Calculated properties

Formula, Space group, Case, Method, Remark, Result
VNbP₈, C2, -, r2SCAN, -, mean distance from V to its 6 nearest neighbours 2.416 Å; mean distance from Nb to its 6 nearest neighbours 2.486 Å
AlIn₂P₂As, Cm, "neutral indium-on-aluminum antisite defect, 36-atom supercell", GW (G₀W₀@PBE), -, calculated widest gap near the Fermi level 1.381 eV; calculated gap between filled and empty levels 1.381 eV
Sr2Pt2Al3, C2/m, -, MACE-MPA-0 (machine-learned potential), -, bulk modulus 64 GPa
InCdPSe, -, "thin (11-20)-oriented layer, thickness t ≈ 8 Å (ordered-cell indices)", TASK, -, electron affinity 3.30 eV
PdSrSi, P2₁3, -, r2SCAN+rVV10, -, density of states within about 0.4 eV of the Fermi level 0.278 states/eV per atom
W2Mo3AlN6, P3m1, "neutral W vacancy (site 1 of 2), 48-atom cell, from the pure elements", r2SCAN, -, formation energy 0.42 eV
MnBaPF, P4/nmm, "(100) slab, film 7.9 angstroms in thickness", mBEEF, doubtful: it includes the strain energy of another functional's geometry, surface energy 0.74 J/m2
AlIn₂As₃, P6₃mc, "substitutional cadmium on the indium site (site 1 of 2), 1 out of 16", HSE06, -, calculated gap between filled and empty levels 0.000 eV
SnSrS₂, Pmn2₁, -, HSE12, -, calculated smallest direct gap 1.068 eV
PtHfSi, Pnma, "substitutional iridium on the platinum site, 1 out of 8", r2SCAN, -, lattice constant a 6.558 Å; lattice constant b 3.881 Å; lattice constant c 7.522 Å; mean distance from the doped site to its 12 nearest neighbours 2.805 Å; change in volume per atom -0.281 %
AlGa₄As₅, I-4, "(100) slab, film 18.0 angstroms in thickness", PBEsol, -, electron affinity 3.73 eV
SnCaBaAs₂, Cmc2₁, -, MACE-MPA-0 (machine-learned potential), -, volume 30.9 Å³/atom